First-principles data

When a 2D sheet of ordered Zr0.5Ti0.5Se2 (strained +1.6% along both in-plane axes) is calculated with PBE+SOC, the density of states at the Fermi level is 0.078 states/eV per atom. When Co2GePd2Si3 (Pm, #6) is calculated with GGA-PBEsol, the volume is 13.2 Å³ per atom. We ran PBE+D3(BJ) on BaMg2Bi2 intermetallic (P-3m1, #164) (+3% biaxial strain parallel to (0001), zero out-of-plane strain) and found that its energy relative to the unstrained cell is 14.88 meV/atom and its mean in-plane stress, positive in tension is 2.263 GPa. We ran r²SCAN on potassium silver manganese fluoride (K3Ag2MnF9) (P4/mmm, #123) and found that its net moment is 0.31 μB per atom.